{"compound": "Ia-3 In₂O₃ with 9.5×10²⁰ Te atoms/cm³ occupying 3.12% of the In positions", "system": "periodic neutral impurity centers of point group 3, first coordination shell of 6 O, pristine r2SCAN lattice vectors, non-SOC calculation", "method": "HSE06 on r2SCAN geometries", "remark": "not checked against measurements; another form is close in energy, and other methods may prefer it", "VBM shift upon doping, with host-core alignment [eV]": -0.045, "spectral weight retained by the valence band edge [%]": 92, "tellurium character of the valence band edge [%]": 0.2, "doping-induced conduction band edge shift (aligned at the host cores) [eV]": 0.239, "remaining spectral weight at the bottom of the conduction band [%]": 74, "projection of the CBM state onto Te [%]": 6.9}